First-principles data

| formula | case | functional | initial-state Bader charge of In (no core hole) [e] | net Bader charge of the core-ionized indium atom, core-hole charge included [e] | increase in the adsorbate's Bader electron population with the core hole (an overestimate of the charge transfer) |
|---|---|---|---|---|---|
| hydroxyl-terminated α-Al2O3(0001) at a bridging OH coverage of 15.3 nm⁻² | In atom (bonded to 3 C, and to O of the surface) of intact adsorbed InEt3, coverage 0.73 × 10¹⁴ cm⁻² | r²SCAN on r²SCAN+rVV10 geometries | 1.24 | 1.58 | 0.13 |